DFT results

Compound  Symmetry  Theory  Result
Ca₃Fe₂Ge₄  C2/m, No. 12  r²SCAN  Ca 3d projected DOS at the Fermi level (states/eV per Ca atom) 0.20; Fe 3d projected DOS at the Fermi level (states/eV per Fe atom) 0.61; Ge 4s projected DOS at the Fermi level (states/eV per Ge atom) 0.031; Ge 4p projected DOS at the Fermi level (states/eV per Ge atom) 0.22
Sm4MgRh  F-43m  r²SCAN  Sm 5d projected DOS at the Fermi level (states/eV per Sm atom) 0.84; Rh 4d projected DOS at the Fermi level (states/eV per Rh atom) 0.15
ScCu5  P6/mmm  r²SCAN  Sc 3d projected DOS at the Fermi level (states/eV per Sc atom) 0.94; Cu 3d projected DOS at the Fermi level (states/eV per Cu atom) 0.14
InSnSe3  P-1  r²SCAN+rVV10  In 5s projected DOS at the Fermi level (states/eV per In atom) 0.047; In 5p projected DOS at the Fermi level (states/eV per In atom) 0.059; Sn 5s projected DOS at the Fermi level (states/eV per Sn atom) 0.29; Sn 5p projected DOS at the Fermi level (states/eV per Sn atom) 0.095; Se 4p projected DOS at the Fermi level (states/eV per Se atom) 0.22
Sr2Al3  Fdd2  r²SCAN  Sr 4d projected DOS at the Fermi level (states/eV per Sr atom) 0.63; Al 3p projected DOS at the Fermi level (states/eV per Al atom) 0.55
RuIrPdPt  P4mm, No. 99  r²SCAN  Ru 4d projected DOS at the Fermi level (states/eV per Ru atom) 1.05; Ir 5d projected DOS at the Fermi level (states/eV per Ir atom) 0.82; Pd 4d projected DOS at the Fermi level (states/eV per Pd atom) 0.83; Pt 5d projected DOS at the Fermi level (states/eV per Pt atom) 0.57
Y₂Ir₄AlGe₃  P-4m2, No. 115  r²SCAN  Y 4d projected DOS at the Fermi level (states/eV per Y atom) 0.82; Ir 5d projected DOS at the Fermi level (states/eV per Ir atom) 0.51; Al 3p projected DOS at the Fermi level (states/eV per Al atom) 0.53; Ge 4s projected DOS at the Fermi level (states/eV per Ge atom) 0.034; Ge 4p projected DOS at the Fermi level (states/eV per Ge atom) 0.42
YMg₃Pt₁₂  P4/mmm, No. 123  r²SCAN  Y 4d projected DOS at the Fermi level (states/eV per Y atom) 0.42; Pt 5d projected DOS at the Fermi level (states/eV per Pt atom) 0.90
LaIn2S4  Cmcm  r²SCAN  La 5d projected DOS at the Fermi level (states/eV per La atom) 0.21; La 4f projected DOS at the Fermi level (states/eV per La atom) 0.065; In 5s projected DOS at the Fermi level (states/eV per In atom) 0.36; In 5p projected DOS at the Fermi level (states/eV per In atom) 0.045; S 3p projected DOS at the Fermi level (states/eV per S atom) 0.12
CaIrSiN  P4/nmm, No. 129  r²SCAN  Ca 3d projected DOS at the Fermi level (states/eV per Ca atom) 0.064; Ir 5d projected DOS at the Fermi level (states/eV per Ir atom) 0.23; Si 3p projected DOS at the Fermi level (states/eV per Si atom) 0.062; N 2p projected DOS at the Fermi level (states/eV per N atom) 0.061
Sr2GeAsP  P21/m  r²SCAN+rVV10  Sr 4d projected DOS at the Fermi level (states/eV per Sr atom) 0.20; Ge 4s projected DOS at the Fermi level (states/eV per Ge atom) 0.077; Ge 4p projected DOS at the Fermi level (states/eV per Ge atom) 0.37; As 4s projected DOS at the Fermi level (states/eV per As atom) 0.003; As 4p projected DOS at the Fermi level (states/eV per As atom) 0.16; P 3p projected DOS at the Fermi level (states/eV per P atom) 0.29
NiRhCuIn  F-43m  r²SCAN  Ni 3d projected DOS at the Fermi level (states/eV per Ni atom) 0.27; Rh 4d projected DOS at the Fermi level (states/eV per Rh atom) 0.30; Cu 3d projected DOS at the Fermi level (states/eV per Cu atom) 0.13; In 5s projected DOS at the Fermi level (states/eV per In atom) 0.030; In 5p projected DOS at the Fermi level (states/eV per In atom) 0.13
Y2Ir3Si5  Ibam  r²SCAN  Y 4d projected DOS at the Fermi level (states/eV per Y atom) 0.41; Ir 5d projected DOS at the Fermi level (states/eV per Ir atom) 0.30; Si 3p projected DOS at the Fermi level (states/eV per Si atom) 0.22
ZnSnSb₂  P-4m2, No. 115  r²SCAN+rVV10  Zn 3d projected DOS at the Fermi level (states/eV per Zn atom) 0.001; Sn 5s projected DOS at the Fermi level (states/eV per Sn atom) 0.007; Sn 5p projected DOS at the Fermi level (states/eV per Sn atom) 0.006; Sb 5s projected DOS at the Fermi level (states/eV per Sb atom) 0.002; Sb 5p projected DOS at the Fermi level (states/eV per Sb atom) 0.029
La₂Ni₄AlSi  P-3m1, No. 164  r²SCAN  La 5d projected DOS at the Fermi level (states/eV per La atom) 0.77; La 4f projected DOS at the Fermi level (states/eV per La atom) 0.092; Ni 3d projected DOS at the Fermi level (states/eV per Ni atom) 0.54; Al 3p projected DOS at the Fermi level (states/eV per Al atom) 0.77; Si 3p projected DOS at the Fermi level (states/eV per Si atom) 0.50
MoPt₉Zn₂  P4/mmm, No. 123  r²SCAN  Mo 4d projected DOS at the Fermi level (states/eV per Mo atom) 1.08; Pt 5d projected DOS at the Fermi level (states/eV per Pt atom) 0.73; Zn 3d projected DOS at the Fermi level (states/eV per Zn atom) 0.008
IrPd₂Al₃  P4/mmm, No. 123  r²SCAN  Ir 5d projected DOS at the Fermi level (states/eV per Ir atom) 0.22; Pd 4d projected DOS at the Fermi level (states/eV per Pd atom) 0.18; Al 3p projected DOS at the Fermi level (states/eV per Al atom) 0.20
FeNiAs  P4/nmm  r²SCAN  Fe 3d projected DOS at the Fermi level (states/eV per Fe atom) 0.72; Ni 3d projected DOS at the Fermi level (states/eV per Ni atom) 0.79; As 4s projected DOS at the Fermi level (states/eV per As atom) 0.049; As 4p projected DOS at the Fermi level (states/eV per As atom) 0.37
MoCr3Ga2C2  P3m1  r²SCAN  Mo 4d projected DOS at the Fermi level (states/eV per Mo atom) 0.53; Cr 3d projected DOS at the Fermi level (states/eV per Cr atom) 0.36; Ga 4s projected DOS at the Fermi level (states/eV per Ga atom) 0.005; Ga 4p projected DOS at the Fermi level (states/eV per Ga atom) 0.086; C 2p projected DOS at the Fermi level (states/eV per C atom) 0.041
Pd₂Ag₅  C2/m, No. 12  r²SCAN  Pd 4d projected DOS at the Fermi level (states/eV per Pd atom) 0.24; Ag 4d projected DOS at the Fermi level (states/eV per Ag atom) 0.041
RaMgSi  P4/nmm, No. 129  r²SCAN  Ra 6d projected DOS at the Fermi level (states/eV per Ra atom) 0.082; Si 3p projected DOS at the Fermi level (states/eV per Si atom) 0.16
Mg₂Au₈Zn  Immm, No. 71  r²SCAN  Au 5d projected DOS at the Fermi level (states/eV per Au atom) 0.049; Zn 3d projected DOS at the Fermi level (states/eV per Zn atom) 0.006
La₂Cu₇Zn₃  P2/m, No. 10  r²SCAN  La 5d projected DOS at the Fermi level (states/eV per La atom) 1.48; La 4f projected DOS at the Fermi level (states/eV per La atom) 0.094; Cu 3d projected DOS at the Fermi level (states/eV per Cu atom) 0.13; Zn 3d projected DOS at the Fermi level (states/eV per Zn atom) 0.013
SrMg₂Pd₂Sn₂  R-3m, No. 166  r²SCAN  Sr 4d projected DOS at the Fermi level (states/eV per Sr atom) 0.26; Pd 4d projected DOS at the Fermi level (states/eV per Pd atom) 0.30; Sn 5s projected DOS at the Fermi level (states/eV per Sn atom) 0.026; Sn 5p projected DOS at the Fermi level (states/eV per Sn atom) 0.79